{"formula": "β-Si3N4(0001) with 6.0 NH2 and 6.0 NH per nm²", "case": "C atom (in C4H12NSi; bonded to 3 H and C; one of 3 alike) of the adsorbed product of the step N-H* + SiH2(NHtBu)2 → N-SiH2(NHtBu)* + tBuNH2, coverage 0.67 per nm²", "xc": "HSE06 ΔSCF on r2SCAN+rVV10 geometries", "remark": "not checked against measurements; the product may have lower forms", "core-level C 1s binding-energy shift (relative to C bonded to 3 H and C in gaseous SiH2(NHtBu)2) [eV]": -0.86}
{"formula": "bare Ru(0001)", "case": "C atom (in C4H12N2Ti; bonded to 3 H and N; one of 4 alike) of the adsorbed product of the step Ti(NMe2)3* → Ti(NMe2)2* + NMe2* (earlier: Ti(NMe2)4 dissociates at its bond to NMe2), coverage 0.99 per nm²", "xc": "r2SCAN ΔSCF on r2SCAN+rVV10 geometries", "remark": "not checked against measurements; the product may have lower forms", "ΔBE(C 1s) relative to C bound to 3 H and N in TDMAT vapor, with the surface's pre-adsorption work function φ added [eV]": -0.43, "initial-state part of the C 1s shift (relative to C bonded to 3 H and N in gaseous Ti(NMe2)4, after adding the adsorbate-free surface's work function) [eV]": 1.84, "final-state (screening) part of the C 1s shift (relative to C bonded to 3 H and N in gaseous Ti(NMe2)4, after adding the adsorbate-free surface's work function) [eV]": -2.27}
{"formula": "distorted form of the adsorbate-free c-TaN(100) surface", "case": "C atom (bonded to H and 2 C, and to Ta of the surface; C-C 1.44 to 1.52 Å, C-surface Ta 2.37 Å; one of 4 alike) of intact adsorbed aniline, coverage = 0.65/nm2", "xc": "r2SCAN ΔSCF on r2SCAN+rVV10 geometries", "remark": "not checked against measurements; the thin slab distorts; the surface is metastable, as it has a lower form; the slab is probably too thin, so it may be 0.4 eV off", "C 1s core-level shift relative to C bonded to H and 2 C in gas-phase aniline (heavy-atom neighbors at 1.39 and 1.40 Å), with the work function of the adsorbate-free surface added [eV]": -2.19, "initial-state part of the C 1s shift (relative to C bonded to H and 2 C in gaseous aniline, 1.39 and 1.40 Å from its heavy neighbours, after adding the adsorbate-free surface's work function) [eV]": 0.16, "final-state (screening) part of the C 1s shift (relative to C bonded to H and 2 C in gaseous aniline, 1.39 and 1.40 Å from its heavy neighbours, after adding the adsorbate-free surface's work function) [eV]": -2.35}
{"formula": "a-SiO2 with OH coverage of 4.1 nm⁻²", "case": "C atom (in C4H11O3Si; bonded to 2 H, O and C; one of 2 alike) of the adsorbed product of the step O-Si(OEt)3* + H2O → O-Si(OH)(OEt)2* + EtOH (earlier: Si(OEt)4 binds at O-H and loses OEt as EtOH), coverage = 0.69/nm2", "xc": "r2SCAN ΔSCF on r2SCAN+rVV10 geometries", "remark": "not checked against measurements; one small patch, and a learned potential made the glass; the surface is metastable, as it has a lower form; the product may have lower forms", "core-level C 1s binding-energy shift (relative to C bonded to 2 H, O and C in gaseous Si(OEt)4) [eV]": 0.14, "initial-state part of the C 1s shift (relative to C bonded to 2 H, O and C in gaseous Si(OEt)4) [eV]": 0.55, "final-state (screening) part of the C 1s shift (relative to C bonded to 2 H, O and C in gaseous Si(OEt)4) [eV]": -0.41}